Ce4WO10 in I4/m by HSE06 hybrid DFT => calculated band gap 1.33 eV
Rb2TlErF6 in P21/c by r2SCAN meta-GGA => heat of formation -3.37 eV atom⁻¹